DFT results

According to r2SCANh, ErBiO3 [R3c] has a ρ_calc of 9.05 g cm⁻³ and an energy relative to competing phases of 46 meV per atom.